Computed values

an O vacancy with added SH near the interface of amorphous HfO2 on amorphous In2O3, 0.6 Å into the amorphous In2O3 from interface 1 by DFT-r2SCAN (remark: one site in one model; a lower structure may be missing; the passivant doesn't stay bonded at the defect; includes a wider rearrangement of the stack; not checked against measurements) → passivation reaction energy (negative if exothermic) exchanging atoms with orthorhombic S8 and H2 molecules (Fermi level at mid-gap of amorphous In2O3) -1.27 eV, passivation reaction energy with H2S as source and 1/2 H2 as by-product, EF at mid-gap of amorphous In2O3 (negative if exothermic) -0.99 eV
Si dangling bond (backed by two Si and one O) with added SH near the interface of HfO2 on Si(001), top interface HfO2/Si(001), no. 1, 0.5 Å on the Si side by DFT-r2SCAN (remark: one site in one model; the site was built around H, so may be tight; a lower structure may be missing; the passivant also bonds to other atoms; not checked against measurements) → passivation reaction energy (negative if exothermic) exchanging atoms with orthorhombic S8 and H2 molecules (Fermi level at mid-gap of Si) -1.61 eV, E(products) − E(reactants) for passivation by H2S yielding 1/2 H2, with εF at silicon midgap -1.33 eV
Si dangling bond (backed by three C) with added SH near the interface of SiO2 on the polar faces of 4H-SiC, 0.8 Å from the SiO2/4H-SiC(0001) Si-face interface (interface 1), on the 4H-SiC side by HISS (remark: one site in one model; the site was built around H, so may be tight; a lower structure may be missing; the passivant also bonds to other atoms; not checked against measurements) → passivation reaction energy (negative if exothermic) exchanging atoms with orthorhombic S8 and H2 molecules (Fermi level at mid-gap of 4H-SiC) -0.32 eV, passivation reaction energy (negative if exothermic) from H2S, releasing 1/2 H2 (Fermi level at mid-gap of 4H-SiC) 0.18 eV
Si4O5N2 on a Si(001) substrate, Si dangling bond (backed by three Si, a model of the Pb1 centre) with added SH near the interface, at a depth of 1.1 Å in the Si from interface 2 by HISS (remark: one site in one model; the site was built around H, so may be tight; a lower structure may be missing; not checked against measurements) → passivation reaction energy (negative if exothermic) exchanging atoms with orthorhombic S8 and H2 molecules (Fermi level at mid-gap of Si) -0.21 eV, E(products) − E(reactants) for passivation by H2S yielding 1/2 H2, with εF at silicon midgap 0.29 eV